Calculations on the (1 1 1) surface plane of MnFe3 (space group Pm-3m, cubic) with r²SCAN yield a vacuum work function of 4.76 eV.
With r²SCAN, we obtain for the (1 1 2) surface plane of Mn4NiIr2Ga (space group I-4m2, tetragonal) a vacuum work function of 4.30 eV.
With r²SCAN, we obtain for the (103) surface of ScTi4Mn2 (space group I4/mmm) a vacuum work function of 3.66 eV.
With r²SCAN, we obtain for the (3 1 0) surface plane of Ti4MnC5 (space group I4/m, tetragonal) a vacuum work function of 4.43 eV.